Simulation summary

| Formula | System | Functional | Remark | Total m_spin [μ_B] |
|---|---|---|---|---|
| one helium atom on suspended defect-free monolayer 1H-WSe₂ | TS geometry for crossing the membrane | r2SCAN+rVV10 | the top may be in a higher spin state | 0.00 |